Compound  Symmetry  Theory  Result
α-SrAl2O4  -  Boltzmann equation in the hybrid HSE06  share of the lattice thermal conductivity that is tunnelling between modes at 300 K by the Boltzmann equation in HSE06 22.56 %; ratio of the lattice thermal conductivity in HSE06 at 300 K in the best direction to that in the worst 1.17; lattice thermal conductivity in HSE06 at 300 K in the worst direction 2.36 W/(m K); mean width of the phonons, as a share of their frequency, in HSE06 at 300 K 2.4 %; mean lattice thermal conductivity at 300 K by the Boltzmann equation in HSE06 2.60 W/(m K)
Ag2BeSiTe4  I-4  Boltzmann equation in the hybrid HSE06  share of the lattice thermal conductivity that is tunnelling between modes at 300 K by the Boltzmann equation in HSE06 4.86 %; ratio of the best direction's lattice thermal conductivity to the worst's at 300 K by the Boltzmann equation in HSE06 1.16; lattice thermal conductivity in its worst direction at 300 K by the Boltzmann equation in HSE06 1.68 W/(m K); mean width of the phonons, as a share of their frequency, at 300 K by the Boltzmann equation in HSE06 2.57 %; mean lattice thermal conductivity in HSE06 at 300 K 1.9 W/(m K)
GaAlTe3  Cc, monoclinic  Boltzmann equation in the hybrid HSE06  share of the lattice thermal conductivity that is tunnelling between modes at 300 K by the Boltzmann equation in HSE06 1.15 %; ratio of the best direction's lattice thermal conductivity to the worst's at 300 K by the Boltzmann equation in HSE06 1.52; lattice thermal conductivity in its worst direction at 300 K by the Boltzmann equation in HSE06 3.09 W/(m K); mean width of the phonons, as a share of their frequency, in HSE06 at 300 K 1.0 %; mean lattice thermal conductivity in HSE06 at 300 K 3.87 W/(m K)
AgCuAl2Se4  I-42m, tetragonal  Boltzmann equation in the hybrid HSE06  share of the lattice thermal conductivity that is tunnelling between modes at 300 K by the Boltzmann equation in HSE06 4.43 %; ratio of the best direction's lattice thermal conductivity to the worst's at 300 K by the Boltzmann equation in HSE06 1.36; lattice thermal conductivity in its worst direction at 300 K by the Boltzmann equation in HSE06 2.21 W/(m K); mean width of the phonons, as a share of their frequency, at 300 K by the Boltzmann equation in HSE06 2.92 %; mean lattice thermal conductivity in HSE06 at 300 K 2.74 W/(m K)
BiGaTeO6  P312, trigonal  Boltzmann equation in the hybrid HSE06  share of the lattice thermal conductivity that is tunnelling between modes at 300 K by the Boltzmann equation in HSE06 5.80 %; ratio of the best direction's lattice thermal conductivity to the worst's at 300 K by the Boltzmann equation in HSE06 1.24; lattice thermal conductivity in its worst direction at 300 K by the Boltzmann equation in HSE06 4.02 W/(m K); mean width of the phonons, as a share of their frequency, in HSE06 at 300 K 1.8 %; mean lattice thermal conductivity in HSE06 at 300 K 4.68 W/(m K)
ZnBeO2  I-42d  Boltzmann equation in the hybrid HSE06  share of the lattice thermal conductivity that is tunnelling between modes at 300 K by the Boltzmann equation in HSE06 1.00 %; ratio of the best direction's lattice thermal conductivity to the worst's at 300 K by the Boltzmann equation in HSE06 1.16; lattice thermal conductivity in its worst direction at 300 K by the Boltzmann equation in HSE06 23.82 W/(m K); mean width of the phonons, as a share of their frequency, at 300 K by the Boltzmann equation in HSE06 0.90 %; mean lattice thermal conductivity in HSE06 at 300 K 26.3 W/(m K)
MnV4O12  C2, monoclinic  Boltzmann equation in the hybrid HSE06  share of the lattice thermal conductivity that is tunnelling between modes at 300 K by the Boltzmann equation in HSE06 22.01 %; mean width of the phonons, as a share of their frequency, at 300 K by the Boltzmann equation in HSE06 2.97 %
Ba2Ta2O7  Cmcm, orthorhombic  Boltzmann equation in the hybrid HSE06  share of the lattice thermal conductivity that is tunnelling between modes at 300 K by the Boltzmann equation in HSE06 15.33 %; mean width of the phonons, as a share of their frequency, at 300 K by the Boltzmann equation in HSE06 3.17 %; mean lattice thermal conductivity in HSE06 at 300 K 3.35 W/(m K)
Cu2Al2SeS3  C2, monoclinic  Boltzmann equation in the hybrid HSE06  share of the lattice thermal conductivity that is tunnelling between modes at 300 K by the Boltzmann equation in HSE06 2.10 %; ratio of the best direction's lattice thermal conductivity to the worst's at 300 K by the Boltzmann equation in HSE06 1.11; lattice thermal conductivity in its worst direction at 300 K by the Boltzmann equation in HSE06 5.24 W/(m K); mean width of the phonons, as a share of their frequency, in HSE06 at 300 K 2.6 %; mean lattice thermal conductivity in HSE06 at 300 K 5.55 W/(m K)
ZnAlPS  R3m, rhombohedral  Boltzmann equation in the hybrid HSE06  share of the lattice thermal conductivity that is tunnelling between modes at 300 K by the Boltzmann equation in HSE06 0.41 %; ratio of the best direction's lattice thermal conductivity to the worst's at 300 K by the Boltzmann equation in HSE06 1.18; lattice thermal conductivity in its worst direction at 300 K by the Boltzmann equation in HSE06 19.73 W/(m K); mean width of the phonons, as a share of their frequency, at 300 K by the Boltzmann equation in HSE06 0.83 %; mean lattice thermal conductivity in HSE06 at 300 K 22.1 W/(m K)
SnPN3  P21  Boltzmann equation in the hybrid HSE06  share of the lattice thermal conductivity that is tunnelling between modes at 300 K by the Boltzmann equation in HSE06 0.70 %; ratio of the lattice thermal conductivity in HSE06 at 300 K in the best direction to that in the worst 1.42; lattice thermal conductivity in HSE06 at 300 K in the worst direction 11.3 W/(m K); mean width of the phonons, as a share of their frequency, in HSE06 at 300 K 1.1 %; mean lattice thermal conductivity at 300 K by the Boltzmann equation in HSE06 13.77 W/(m K)
Cu2MgO4  I4_1/amd, tetragonal  Boltzmann equation in the hybrid HSE06  share of the lattice thermal conductivity that is tunnelling between modes at 300 K by the Boltzmann equation in HSE06 2.22 %; ratio of the best direction's lattice thermal conductivity to the worst's at 300 K by the Boltzmann equation in HSE06 7.28; lattice thermal conductivity in its worst direction at 300 K by the Boltzmann equation in HSE06 6.53 W/(m K); mean width of the phonons, as a share of their frequency, in HSE06 at 300 K 0.9 %; mean lattice thermal conductivity in HSE06 at 300 K 33.85 W/(m K)